Q: What does GGA-PBEsol give for NpTe in Fm-3m?
A: The electronic DOS in a window of about ±0.2 eV centered on the Fermi energy is 4.193 states/eV per atom, the average band velocity magnitude at E_F is 0.856 10⁵ m/s, the spin polarisation of the electronic states near the Fermi level is 89.75 % and the highest spin moment of any atom is 3.896 μ_B.

Q: What does r²SCAN give for ordered Ba0.5Sr0.5Se0.75Te0.25 in No. 47 ((001) biaxial strain, ε = +1%)?
A: The harmonic mean of the directional hole effective masses is 0.513 mₑ, the elastic strain energy is 1.579 meV per atom and the avg. in-plane stress (+ = tension) is 0.738 GPa.